DFT results

Within ωB97X-D3(BJ), gaseous BH(OEt)⁺ (singlet, cation of: ethoxohydridoboron) is found to have a Hirshfeld partial charge on boron of 0.57 e, a charge from Hirshfeld population analysis on the lone H bound to the central B of 0.08 e and a Hirshfeld charge on the ethoxy ligand of 0.34 e.
the splitting of Zn(OH)(H2O)2-OZn(OH)(H2O)2 at the Zn-O linkage by aqueous HBr etchant (cluster model for IGZO, ITO and other In, Ga, Zn or Sn oxides) (3 further explicit waters, etchant at 1 mol/L, its parts already together, a path on which the metal first binds the new group) was studied in ωB97M-V/SMD//B3LYP-D4 (remark: this method missed its lab check; the metal has fewer neighbors than in many solids, so may react far more easily than its film; the metal may hold too few waters; ωB97M-V's barriers on metals are below measured ones; forms with a further bridge, which can be much lower, were left out), where its overall free-energy barrier ΔG‡ (25 °C, largest climb from the reactants or any earlier minimum) equals 37.0 kJ mol⁻¹ and its log10 of the reaction rate per bond in 1/s from the Eyring equation at 25 °C with the preassociated etchant complex at 1 M equals 6.3.
Within RPBE, a Si dangling bond (backed by two Ge and one O) near the interface of HfO2/SiO2 on Si0.75Ge0.25(001) strained to Si (0.4 Å into the Si0.75Ge0.25 from interface 4, the lower (001) face of Si0.75Ge0.25 against SiO2, total charge 0, reaction: Si• + H2O → Si-OH + H) (remark: one path at one site in one model; the released atom ends up bonded, not free; not checked against measurements) is found to have a forward activation energy of 1.69 eV.
polar o-HfO2 co-doped with cation-site Sc (12.5%) and anion-site F (6.25%) (stress-free, one quasi-random Hf28Sc4O60F4 cell, uniform polarization reversal with oxygen crossing the cation planes, through Pbcm) was studied in HSE06 on r²SCAN+rVV10 geometries, where its calculated band gap (at the transition state) equals 5.78 eV.
Pt on Ga's site in beta-Ga2O3 (C2/m) (on the Ga site with 6 O neighbours at a mean 2.00 Å, net spin 1 μB at charge 0 and 0 μB at charge -1) was studied in DFT-HSE06 (remark: a lower electronic state was found; such values missed their lab check), where its E_rel (q = 0, from the q = -1 geometry) equals 1.53 eV, its Huang–Rhys factor on the q = 0 potential energy surface, starting from the q = -1 structure equals 35, its ħω_eff, charge state q = 0, along the 0/-1 configuration coordinate equals 39 meV, its E_rel (q = -1, from the q = 0 geometry) equals 1.38 eV, its Huang–Rhys factor on the q = -1 potential energy surface, starting from the q = 0 structure equals 38 and its ħω_eff, charge state q = -1, along the 0/-1 configuration coordinate equals 32 meV.
gaseous ReO2(OMe) (name: methoxodioxorhenium) was studied in ωB97M-V//ωB97X-D3(BJ) (remark: not checked against measurements; spin-contaminated), where its vertical electron detachment energy of the anion equals 2.37 eV.
Within r²SCAN+rVV10, Al substituting for Hf paired with an O vacancy at the 180° domain wall on (010) in polar orthorhombic (Pca2₁) HfO2 (with the tetragonal pattern reversed and the polar layers in register, which is locally Pbca, charge +1, defect at (0, 0, 0) and (0.25, -0.25, -0.25) of the non-polar parent's cell, 3-fold O site, one defect per 53 Å² of wall, wall moving with oxygen crossing the cation plane) (remark: not checked against measurements) is found to have a pristine-wall migration barrier for the same area of wall of 0.826 eV.
Within r²SCAN+rVV10, Sr4Ti3O10 in the Ruddlesden-Popper structure ((001) film clamped to the lattice of SrRuO3, space group I4/mmm, the ideal Ruddlesden-Popper cell's axes a ≤ b) (remark: this method missed its lab check; functionals disagree on whether it's polar; r2SCAN+rVV10 missed a lab check of how strain shifts anatase's soft mode) is found to have a soft-mode wavenumber along a of 42 cm-1, a soft-mode frequency along the b axis of 42 cm-1, a soft phonon frequency for polarization along c of 181 cm-1, a relative contribution of the soft mode to the lattice dielectric constant along a of 0.49, a soft-mode dielectric strength normalised to the sum over all polar phonons (E ∥ b) of 0.49 and a fraction of the c-axis ionic permittivity due to the soft mode of 0.29.
Within r²SCAN+rVV10//rev-vdW-DF2, the step in which adsorbed CH3NC(CH3)NCH and adsorbed O react to give adsorbed CH3NC(CH3)NC and adsorbed OH on Cu(111) (remark: not checked against measurements) is found to have a ΔE_rxn (species adsorbed separately) of -0.38 eV.
Within transition-state theory on HSE06-D3(BJ)//r²SCAN+rVV10, the reaction [C7H17NO2Si]H* + Ru(EtCp)2 → [C7H17NO2Si]Ru(EtCp)* + EtCpH (Ru(EtCp)2 = bis(ethylcyclopentadienyl)ruthenium) at a full inhibitor layer of (3-aminopropyl)triethoxysilane (bound by APTES + H* → SiC7H18NO2* + C2H6O; 1.4 per nm²), less one molecule per cell, on a-SiO2 with a surface OH coverage of 4.1 per nm² (1.45 nm² cell, gas at 10 Pa) (remark: not checked against measurements; an unconfirmed saddle; one patch of a glass that a learned potential made; other bonds change too; the product can fall back, so it assumes a further step that takes 1 s; the separated products may be too high; the slab has a lower form; with estimated vibrations) is found to have a log10 of the site-normalized net reaction rate in s⁻¹ at 150 °C, with competing channels neglected of -28.6, a log10 of the site-normalized net reaction rate in s⁻¹ at 250 °C, with competing channels neglected of -24.4 and a log10 of the site-normalized net reaction rate in s⁻¹ at 350 °C, with competing channels neglected of -20.7.
Within DFT-HSE06, a V_B center in BN (F-43m, cubic) (charge -2, spin 1/2, about C3v symmetry, nucleus: B with 4 N at 1.56 to 1.57 Å, 2.86 Å from the atom with the most spin, mean of 3 alike) is found to have a ¹¹B quadrupolar coupling constant C_Q of 0.08 MHz, a ∫(ρ↑ − ρ↓) dV over the atom's Voronoi cell of -0.002 electrons and a l = 1 component of the spin population in the atom's PAW sphere of -0.001 electrons.
Within r²SCAN+rVV10, monoclinic (P21/c) HfO2 with La on 6.25% of the cation sites, Ce on 3.12% of the cation sites and compensating vacancies on 1.56% of the O sites (stress-free, one quasi-random Hf29La2CeO63 cell) is found to have a direction-averaged clamped-strain static permittivity of 18.8, a lowest principal static dielectric constant at constant strain of 15.9, an intermediate principal clamped static permittivity ε^S of 19.7 and a highest principal static k value at fixed strain of 20.8.